Simulation summary

BaB$_2$ZrS$_3$O$_3$ (space group P1) by r2SCAN meta-GGA => atomic volume 17.8 Å³ per atom